DFT results

Formula, Space group, Case, Functional, Remark, Ionisation energy [eV]
RbNaHg2Br6, R-3, "(11-20) surface, 14.2 Å film", PBEsol, "doubtful: the cells may differ in a second way, such as a distortion that only some of them made, so their differences needn't come from the stated change", 6.80